PBEsol on rescaled r2SCAN geometries predicts that the Ru_Cu-B_i pair in Cu (#225) (108-atom host supercell) (remark: not checked against measurements; the lone B has another site of nearly the same energy) has an E_b of the most stable configuration found (E_b > 0 for attraction) of 0.821 eV.

r²SCAN gives the W_Al-N_i pair in Al (#225) (108-atom host supercell) (remark: not checked against measurements; the interaction reaches far, so further shells and periodic images may matter; may not be converged with the k-mesh) an E_b of the most stable configuration found (E_b > 0 for attraction) of 0.114 eV.